First-principles data

AlSiCN [Pca21], (110) surface by r²SCAN => surface energy 2.5 J/m2
Fe3Co4Si [I4/mmm, tetragonal], (114)-oriented surface by r²SCAN => surface energy 2.5 J/m2
Ta2Ni9Cu [P4/mmm, tetragonal], (001)-oriented surface by r²SCAN => surface energy 2.3 J/m2
Th5SiS4 [Immm], (103) surface by r²SCAN => surface energy 1.1 J/m2